Computed values

compound	space group	case	functional	theoretical largest energy gap near the Fermi level [eV]	theoretical energy gap between occupied and unoccupied states [eV]
RbAuO	I4/mmm	F substituting for O, 25% F	PBEsol	0.825	0.141
Hf2TiVO8	Pm, monoclinic	In(Hf) (site 2 of 2), site fraction 1/4	PBE	2.167	0.160